DFT results

- cadmium metaarsenate (P3̄1m), ε_[0001] = +0.75%, uniaxial: GGA-PBEsol (remark: without LO-TO splitting) highest zone-center phonon 720 cm⁻¹